DFT results

ScPd5Ag2 [I4/mmm] | r²SCAN | formation energy -0.48 eV per atom
Ge<sub>4</sub>NbW [C2/m, No. 12] | GGA-PBEsol | formation energy -0.23 eV per atom
Mg4IrPtAl2 [P-6m2] | PET-OMat-S (machine-learned potential) | formation energy -0.62 eV per atom
Co<sub>3</sub>Fe<sub>4</sub>Pd [I4/mmm, No. 139] | PET-OMat-S (machine-learned potential) | formation energy 0.01 eV per atom
Ca<sub>2</sub>Rh<sub>2</sub>Sb [C2/c, No. 15] | HSE (remark: doubtful: it includes the strain energy of another functional's geometry) | formation energy -0.83 eV per atom
Hg<sub>3</sub>STe<sub>2</sub> [I-4m2, No. 119] | GGA-PBEsol | formation energy -0.13 eV per atom
As<sub>8</sub>Be<sub>2</sub>Cd<sub>2</sub>PbSn<sub>3</sub> [C2, No. 5] | r²SCAN | formation energy -0.18 eV per atom
MgSc<sub>2</sub>Zn [P4mm, No. 99] | GGA-PBEsol | formation energy -0.13 eV per atom
AlGaInIr<sub>2</sub>PdTa<sub>3</sub> [Pm, No. 6] | PET-OMAD-S (machine-learned potential) | formation energy -0.47 eV per atom
SrCaNi4F12 [C2/m] | BLYP (remark: doubtful: it includes the strain energy of another functional's geometry) | formation energy -2.68 eV per atom
Ag<sub>2</sub>Au<sub>3</sub>In [C2, No. 5] | SevenNet-l3i5 (machine-learned potential) | formation energy -0.11 eV per atom
AsBa<sub>2</sub>SbZn [P2<sub>1</sub>/m, No. 11] | r²SCAN | formation energy -1.10 eV per atom
Ba<sub>4</sub>Se<sub>3</sub>Te [Pmmm, No. 47] | MACE-MPA-0 (machine-learned potential) | formation energy -1.98 eV per atom
IrMoNbZr [F-43m, No. 216] | DFT-LDA (remark: doubtful: it includes the strain energy of another functional's geometry) | formation energy -0.42 eV per atom
C<sub>2</sub>GeSi [Ama2, No. 40] | DFT-LDA (remark: doubtful: it includes the strain energy of another functional's geometry) | formation energy 0.84 eV per atom
MgZn5GeO8 [Immm] | r²SCAN | formation energy -1.79 eV per atom
Rb2MgClBr3 [Immm] | MS-B86bl (remark: doubtful: it includes the strain energy of another functional's geometry) | formation energy -1.75 eV per atom
Al<sub>8</sub>CoNiRh<sub>6</sub> [I4/mmm, No. 139] | r²SCAN | formation energy -1.02 eV per atom
AgCu<sub>3</sub>LiZn<sub>4</sub> [Imm2, No. 44] | GGA-PBEsol | formation energy -0.08 eV per atom
Ag<sub>3</sub>NaS<sub>2</sub>Se<sub>2</sub>Zr [Cmm2, No. 35] | BLYP | formation energy -0.85 eV per atom
As<sub>2</sub>Pd<sub>8</sub>Pt [C2/m, No. 12] | r²SCAN | formation energy -0.24 eV per atom
GePb<sub>3</sub>SiSn [Cm, No. 8] | r²SCAN | formation energy 0.21 eV per atom
C40 Ge<sub>2</sub>Nb | r²SCAN | formation energy -0.33 eV per atom [experiment: formation enthalpy -20.8 kcal/mol (298 K)]
CdF<sub>6</sub>K<sub>2</sub>Na [I4/m, No. 87] | r2SCAN+SOC (remark: doubtful: it includes the strain energy of another functional's geometry) | formation energy -2.53 eV per atom
As<sub>2</sub>CrCuSr [I-4m2, No. 119] | GGA-PBEsol | formation energy -0.49 eV per atom
CoGeMnTi [F-43m, No. 216] | r²SCAN (remark: doubtful: it includes the strain energy of another functional's geometry) | formation energy -0.35 eV per atom
ZrTaSe2Te2 [P-3m1] | r2SCAN+D3(BJ) | formation energy -0.99 eV per atom
Cd5Se3Te2 [R3m] | GGA-PBEsol | formation energy -0.48 eV per atom
MoS<sub>2</sub>Te<sub>2</sub>W [P-3m1, No. 164] | r²SCAN (remark: doubtful: it includes the strain energy of another functional's geometry) | formation energy -0.51 eV per atom
CoFe<sub>5</sub>Mn<sub>2</sub> [I4mm, No. 107] | GGA-PBEsol | formation energy 0.04 eV per atom
AgS<sub>2</sub>Sb [Pnma, No. 62] | r2SCAN+D3(BJ)-ATM+SOC (remark: doubtful: it includes the strain energy of another functional's geometry) | formation energy -0.29 eV per atom [experiment: AgS2Sb (phase not stated): formation enthalpy -103 kJ/mol (298 K, EMF)]
RbCdSbCl6 [P312] | GGA-PBEsol | formation energy -1.25 eV per atom